Calculated properties

| Crystal | Space group | Theory | Result |
|---|---|---|---|
| cesium cadmium hafnium fluoride CsCdHfF7 | Cmcm | r²SCAN shifted to the HSE06 gap | long-wavelength refractive index 1.52; high-frequency dielectric constant 2.30; optical constant n at 589 nm 1.52; optical birefringence (λ → ∞) 0.008; Δn at 589 nm 0.009; νd 86 |
| Cs2NaInI6 | Fm-3m | r²SCAN+rVV10 shifted to the HSE06 gap | long-wavelength refractive index 2.00; high-frequency dielectric constant 3.99; optical constant n at 589 nm 2.21; photon energy at which the direct absorption coefficient reaches 1 μm⁻¹ 2.04 eV; calculated absorption onset energy minus bandgap 0.45 eV; photon energy at which the direct absorption coefficient reaches 10 μm⁻¹ 4.79 eV |
| LiSrCoF6 | P21/c | r²SCAN+U shifted to the HSE06 gap | long-wavelength refractive index 1.50; high-frequency dielectric constant 2.26; optical constant n at 589 nm 1.52; optical birefringence (λ → ∞) 0.025; Δn at 589 nm 0.027; νd 40 |
| lithium thulium yttrium telluride Li4TmY3Te8 | R-3m | r²SCAN+rVV10 shifted to the HSE06 gap | long-wavelength refractive index 2.75; high-frequency dielectric constant 7.55; optical constant n at 589 nm 3.12; optical birefringence (λ → ∞) 0.122; Δn at 589 nm 0.242; photon energy at which the direct absorption coefficient reaches 1 μm⁻¹ 2.80 eV |
| thallium thorium telluride Tl2ThTe3 | C2/m | r²SCAN+rVV10 shifted to the HSE06 gap | long-wavelength refractive index 3.06; high-frequency dielectric constant 9.35; optical constant n at 589 nm 3.62; optical birefringence (λ → ∞) 0.028; Δn at 589 nm 0.113; photon energy at which the direct absorption coefficient reaches 1 μm⁻¹ 2.31 eV |
| potassium technetium oxide K2TcO4 | C2/m | r²SCAN shifted to the HSE06 gap | long-wavelength refractive index 1.80; high-frequency dielectric constant 3.24; optical constant n at 589 nm 1.84; optical birefringence (λ → ∞) 0.064; Δn at 589 nm 0.078; photon energy at which the direct absorption coefficient reaches 1 μm⁻¹ 2.84 eV |
| Pb4IF7 | Cmcm | r²SCAN shifted to the HSE06 gap+SOC | long-wavelength refractive index 2.05; high-frequency dielectric constant 4.22; optical constant n at 589 nm 2.14; optical birefringence (λ → ∞) 0.055; Δn at 589 nm 0.077; νd 16 |
| C10H4Br2N4S4 | P21/c | r²SCAN+rVV10 shifted to the HSE06 gap | long-wavelength refractive index 2.12; high-frequency dielectric constant 4.51; optical constant n at 589 nm 2.43; optical birefringence (λ → ∞) 0.325; Δn at 589 nm 0.496; photon energy at which the direct absorption coefficient reaches 1 μm⁻¹ 1.98 eV |
| strontium calcium sulfide Sr3CaS4 | P4/mmm | r²SCAN+rVV10 shifted to the HSE06 gap | long-wavelength refractive index 2.09; high-frequency dielectric constant 4.37; optical constant n at 589 nm 2.17; optical birefringence (λ → ∞) 0.002; Δn at 589 nm 0.002; νd 19 |
| Cs2ReI5Br | I4mm | r²SCAN+rVV10 shifted to the HSE06 gap | long-wavelength refractive index 2.18; high-frequency dielectric constant 4.76; optical constant n at 589 nm 2.44; optical birefringence (λ → ∞) 0.070; Δn at 589 nm 0.123; photon energy at which the direct absorption coefficient reaches 1 μm⁻¹ 2.42 eV |
| ZnCoP2O7 | P-1 | r²SCAN+U shifted to the HSE06 gap | long-wavelength refractive index 1.72; high-frequency dielectric constant 2.95; optical constant n at 589 nm 1.73; optical birefringence (λ → ∞) 0.033; Δn at 589 nm 0.034; νd 65 |
| KGaAsH | P3m1 | r²SCAN shifted to the HSE06 gap | long-wavelength refractive index 2.58; high-frequency dielectric constant 6.63; optical constant n at 589 nm 3.02; optical birefringence (λ → ∞) 0.506; Δn at 589 nm 0.888; photon energy at which the direct absorption coefficient reaches 1 μm⁻¹ 1.91 eV |
| CsLaCuO3 | C2/m | r²SCAN shifted to the HSE06 gap | long-wavelength refractive index 2.13; high-frequency dielectric constant 4.55; optical constant n at 589 nm 2.28; optical birefringence (λ → ∞) 0.586; Δn at 589 nm 0.865; photon energy at which the direct absorption coefficient reaches 1 μm⁻¹ 3.33 eV |
| silver iodide AgI2 | P-1 | r²SCAN+rVV10 shifted to the HSE06 gap | long-wavelength refractive index 3.00; high-frequency dielectric constant 9.02; optical constant n at 589 nm 3.00; optical birefringence (λ → ∞) 2.132; Δn at 589 nm 2.307; photon energy at which the direct absorption coefficient reaches 1 μm⁻¹ 1.57 eV |
| TlCeCuSe3 | Cmcm | r²SCAN+rVV10 shifted to the HSE06 gap | long-wavelength refractive index 3.03; high-frequency dielectric constant 9.18; optical constant n at 589 nm 3.83; optical birefringence (λ → ∞) 0.321; Δn at 589 nm 0.853; photon energy at which the direct absorption coefficient reaches 1 μm⁻¹ 1.47 eV |
| iron aluminum tungsten oxide FeAlW2O8 | P-1 | r²SCAN+U shifted to the HSE06 gap | long-wavelength refractive index 2.56; high-frequency dielectric constant 6.54; optical constant n at 589 nm 2.25; optical birefringence (λ → ∞) 0.215; Δn at 589 nm 0.491; photon energy at which the direct absorption coefficient reaches 1 μm⁻¹ 1.20 eV |
| Bi3SeCl7 | P3m1 | r²SCAN+rVV10 shifted to the HSE06 gap | long-wavelength refractive index 2.23; high-frequency dielectric constant 4.99; optical constant n at 589 nm 2.36; optical birefringence (λ → ∞) 0.092; Δn at 589 nm 0.111; νd 14 |
| magnesium cadmium bromide Mg2CdBr6 | P-31m | r²SCAN+rVV10 shifted to the HSE06 gap | long-wavelength refractive index 1.89; high-frequency dielectric constant 3.57; optical constant n at 589 nm 1.93; optical birefringence (λ → ∞) 0.032; Δn at 589 nm 0.035; νd 32 |
| C3H5CdNO2S | P212121 | r²SCAN+rVV10 shifted to the HSE06 gap | long-wavelength refractive index 1.88; high-frequency dielectric constant 3.52; optical constant n at 589 nm 1.91; optical birefringence (λ → ∞) 0.077; Δn at 589 nm 0.083; νd 33 |
| cesium potassium ruthenium oxide Cs3KRu2O8 | P-3m1 | r²SCAN shifted to the HSE06 gap | long-wavelength refractive index 1.85; high-frequency dielectric constant 3.42; optical constant n at 589 nm 1.92; optical birefringence (λ → ∞) 0.058; Δn at 589 nm 0.061; photon energy at which the direct absorption coefficient reaches 1 μm⁻¹ 2.68 eV |
| ZrHTeCl | R3m | r²SCAN+rVV10 shifted to the HSE06 gap | long-wavelength refractive index 2.92; high-frequency dielectric constant 8.53; optical constant n at 589 nm 3.42; optical birefringence (λ → ∞) 0.409; Δn at 589 nm 0.784; photon energy at which the direct absorption coefficient reaches 1 μm⁻¹ 2.49 eV |
| Ti2(PO4)2(SO4) | Cc | r²SCAN shifted to the HSE06 gap | long-wavelength refractive index 1.81; high-frequency dielectric constant 3.27; optical constant n at 589 nm 1.86; optical birefringence (λ → ∞) 0.026; Δn at 589 nm 0.031; νd 21 |
| sodium nickel ruthenium oxide Na3Ni2RuO6 | C2/m | r²SCAN+U shifted to the HSE06 gap | long-wavelength refractive index 2.29; high-frequency dielectric constant 5.26; optical constant n at 589 nm 2.96; optical birefringence (λ → ∞) 0.351; Δn at 589 nm 1.038; photon energy at which the direct absorption coefficient reaches 1 μm⁻¹ 2.14 eV |
| yttrium silver tungsten oxide YAgW2O8 | P2/c | r²SCAN shifted to the HSE06 gap | long-wavelength refractive index 2.20; high-frequency dielectric constant 4.82; optical constant n at 589 nm 2.28; optical birefringence (λ → ∞) 0.162; Δn at 589 nm 0.191; νd 19 |